Calculated properties

According to DFT-LDA, the Ti$_{3}$Ir (010) surface [Immm] (4.4 Å thick) has an electronic DOS in a window of about ±0.2 eV centered on the Fermi energy of 1.754 states/eV per atom.
At the DFT (PBEsol) level, SrCo4RhP2 [Immm] shows a cell volume per atom of 13.5 Å3/atom.